Calculated properties

GGA-PBEsol predicts that AmBr2 (#14) has a bulk modulus of 20 GPa.

MACE-MPA-0 (machine-learned potential) gives VCu3Se2Te2 (#119) a bulk modulus of 28 GPa.

PET-OMat-S (machine-learned potential) predicts that ordered Hf0.75Ti0.25Fe2 (#160) has a bulk modulus of 114 GPa.

BLYP predicts that ordered InO3Br0.5Cl0.5 (#160) has a bulk modulus of 12 GPa.

SevenNet-l3i5 (machine-learned potential) gives YLaSi2O7 (#12) (C2 order with 67% unlike pairs) a bulk modulus of 120 GPa.

HSE predicts that Ba2AsBr (#166) has a bulk modulus of 26 GPa.

r²SCAN gives CuPd7 (#139) (on the lattice of Ag7Cu) a bulk modulus of 80 GPa.

PET-OMat-S (machine-learned potential) predicts that Sn2LaBaO6 (#123) has a bulk modulus of 130 GPa.